Computed values

Formula; Space group; Method; Energy of formation [eV/atom]
triclinic Na4Si2S5; P-1, #2; DFT (r2SCAN); -1.20